Simulation summary

Formula, Case, Functional, Remark, "q(E_F = E_VBM), a-Al2O3 [e]", Stable defect charge for the Fermi level at the bottom of the conduction band of amorphous Al2O3 [e]
near-interface oxygen vacancy in a-Al2O3/a-SiO2, "2.6 Å from interface 1 in a-Al2O3, coordinated by 3 Al", TASK, one site in one model; shallow levels aren't counted; a nearby site is lower; a lower state of another sort isn't counted; a lower structure may be missing, 2, -2